DFT results

migration of the F atom deeper into W at its (100) surface, F areal density 1.2 nm⁻², from the energetically preferred site in the top 2.15 Å to that 2.15–4.3 Å below the surface | r²SCAN+rVV10 on rescaled rev-vdW-DF2 geometries (remark: not checked against measurements) | overall electronic energy barrier (w/o ZPVE) 0.76 eV